Simulation summary

Q: What does PBEsol+SOC give for Mn2CaAs2 (P4/nmm) (remark: not the ground state)?
A: The largest local spin magnetic moment μ_spin is 3.684 μ_B and the magnitude of the largest atomic orbital magnetic moment is 0.031 μ_B.

Task: estimate the DFT (PBEsol) result for Pb3SeTe2 (P-3m1) (remark: without LO-TO splitting).
Answer: top zone-centre optical mode 130 1/cm